Simulation summary

NaCu2Ti2Te4 [R3m] was studied in r²SCAN, where its mass density equals 5.75 g/cm^3, its energy relative to competing phases equals 170 meV per atom, its atomisation energy per atom equals 3.58 eV/atom and its total density of states (TDOS) at E_F equals 0.30 per eV per atom.

KAt [Pm-3m] was studied in r2SCAN+rVV10, where its mass density equals 5.01 g/cm^3 and its energy relative to competing phases equals 35 meV per atom.